DFT results

According to GLLB-SC, CaMgSe$_{2}$ [R$\bar{3}$m] (on the lattice of CaMgS2) has a computed minimum direct energy gap of 4.893 eV.

At the GGA-PBEsol level, Ge$_{2}$PbSi [C2/m] (+2% uniaxial strain along [010]) shows an electronic density of states near the Fermi level (within about 0.2 eV) of 0.079 states/eV per atom, a strain-induced change in total energy of 2.441 meV per atom and a σ (uniaxial, tension positive) of 1.511 GPa.

According to LMBJ, Al$_{2}$Ga$_{2}$Sb$_{2}$SnTe [C2] has an orientationally averaged effective hole mass (harmonic average) of 0.266 m₀.

According to r²SCAN, ordered HfSi$_{0.5}$Ge$_{0.5}$ [Amm2] (on the lattice of Ti2SiGe) (remark: doubtful) has a mean Fermi speed of 5.519 10⁵ m/s.

According to HSE, C$_{3}$W$_{2}$Zr$_{2}$ [Imm2] has an electronic density of states near the Fermi level (within about 0.2 eV) of 0.354 states/eV per atom.

At the PBEsol+SOC level, CeScSi [I4/mmm] shows a net spin moment of 0.3 μ_B/atom.

At the AM05 level, ScSi2 [P21/m] shows an electronic density of states near the Fermi level (within about 0.4 eV) of 0.391 states/eV per atom.

At the GGA-PBEsol level, BaCdP$_{2}$Sr [Cmc2$_{1}$] (remark: doubtful) shows a low-frequency dielectric constant of 18.

According to HSE06+D3(BJ), AgAsSr$_{4}$ [P2/m] (on the lattice of Ba4AgAs) has a computed VBM–CBM gap of 0.0 eV.

At the r²SCAN level, Cd$_{5}$SSe$_{2}$Te$_{3}$Zn [Cm] shows a conduction-band effective mass of 0.11 m₀.

At the PBEsol+DMFT level, ordered Hf$_{1.5}$Ti$_{0.5}$Rh [P4mm] shows a max. long-lived d moment (PM state) of 0.098 μB, a largest unscreened (instantaneous) d-shell local moment of 1.609 μB and a quasiparticle mass enhancement of 1.087.

At the r²SCAN level, Ru$_{2}$SiW [P4/mmm] shows a ΔE$_{f}$ of -0.4 eV/atom.